We ran r2SCAN on TiTaAl6 (space group P4/mmm) and found that its average volume per atom is 15.7 Å³ per atom.
When Zn2GeTe4 (space group #82) is calculated with r2SCAN+rVV10, the calculated VBM–CBM gap is 0.55 eV.
We ran r2SCAN on a (101)-oriented Nb2Ta2C3 surface (space group #12) and found that its work function is 3.78 eV.
We ran r2SCAN on SrY (space group P-3m1) and found that its calculated density is 3.48 g/cm³, its energy above the lowest-energy combination of other phases is 129 meV/atom, its E_coh per atom is 2.83 eV/atom and its D(EF) is 0.80 per eV per atom.
We ran r2SCAN on CdRb2GeSe4 (space group #70) and found that its calculated density is 2.75 g/cm³, its energy above the lowest-energy combination of other phases is 94 meV/atom and its E_coh per atom is 2.94 eV/atom.
We ran r2SCANh on ordered Ge0.5Si0.5O2 (space group #152) and found that its ΔEf is -2.40 eV/atom.
We ran DD-RSH-CAM with spin-orbit coupling on Ga2Ca2S5 (space group #164) and found that its offset of the lowest direct gap above the band gap calculated with DD-RSH-CAM is 0.00 eV.
When Hf3Sb (space group I-4) (face: (1 1 0)) is calculated with r2SCAN, the surface energy γ of the (110) face with its energetically favored termination is 1.22 J/m2.
We ran r2SCAN on a neutral Sr vacancy in In2Au3Sr2 (space group #63) (Sr-rich conditions) and found that its formation energy is 2.40 eV.
When Sc5Ru3 (space group P63/mcm) is calculated with PBEsol, the calculated density is 6.00 g/cm³, the energy above the lowest-energy combination of other phases is 72 meV/atom and the D(EF) is 0.72 per eV per atom.
When Ni2Zr2Si3 (space group #63) (compare: mixture) is calculated with RPBE, the GGA-RPBE atomic volume is 15.17 Å³ per atom and the formation energy computed using the RPBE functional is -0.789 eV/atom.
We ran r2SCAN on Rh2Te3 (space group R-3c) and found that its average volume per atom is 23.2 Å³ per atom.
When SnZnMgO4 (space group #95) is calculated with HSE06, the calculated VBM–CBM gap is 4.00 eV.
We ran r2SCAN on the (021) surface of Sm3GaS6 (space group Cmc21) and found that its γ_surf is 0.60 J/m2.
We ran r2SCAN on a (100)-oriented L12 InLa3 surface and found that its γ_surf is 0.80 J/m2.
When ZrMg2 (space group #139) (NSP calculation) is calculated with r2SCAN, the calculated density is 3.49 g/cm³, the E_coh per atom is 3.03 eV/atom and the D(EF) is 0.754 per eV per atom.
When Ir4Co5 (space group #139) is calculated with r2SCAN, the ΔE for the lowest-energy site swap of two unlike atoms is -0.06 eV.
We ran r2SCAN, from the Fermi surface on Ir5Mn (space group #10) and found that its ⟨ħω_p⟩ is 5.49 eV.
We ran r2SCAN on a (0001)-oriented ZnTi3C2 surface (space group #194) and found that its γ_surf is 1.77 J/m2.
We ran r2SCAN+rVV10 on In2Mg3Sc3 (space group #160) and found that its incompressibility is 61 GPa.
We ran r2SCAN on Ir2Ba4O9 (space group #150) and found that its ΔEf is -2.10 eV/atom.
When Ir2ZrBa3O9 (space group #194) is calculated with r2SCAN, the net magnetization is 0.00 μB/atom.
We ran r2SCAN+rVV10 on the (12-1) surface of P4O3S6 (space group P21/m) and found that its γ_surf is 0.15 J/m2.
We ran r2SCAN on Al2CoMn (space group #139) and found that its average volume per atom is 12.5 Å³ per atom.
We ran a fit to the RPA's screening (on r2SCAN's bands) on WCaN3 (space group #12) and found that its range-separation parameter μ is 1.32 Å⁻¹.
We ran r2SCAN on NaGeAs (space group #186) and found that its ΔEf is -0.36 eV/atom.
When calcium metaniobate (space group #60) is calculated with PBE0, the PBE0 band gap is 6.11 eV.
When a (211)-oriented Al2GeSe surface (space group #122) is calculated with r2SCAN, the γ_surf is 0.80 J/m2.
We ran r2SCAN on Ni2As (space group P-62m) and found that its calculated density is 8.70 g/cm³, its energy above the lowest-energy combination of other phases is 38 meV/atom, its E_coh per atom is 4.27 eV/atom and its D(EF) is 0.68 per eV per atom.
When KCuSe (space group P63/mmc) is calculated with r2SCANh, the calculated VBM–CBM gap is 1.26 eV.
When a neutral N vacancy in HfBaN2 (space group #129) is calculated with r2SCAN, the total magnetic moment difference (cell with one vacancy minus perfect cell) is 0.00 μB.
We ran r2SCAN+U on MoCaO3 (space group #62) and found that its ΔEf is -2.63 eV/atom. When it is measured, the formation enthalpy is -2.597 eV/atom (298 K).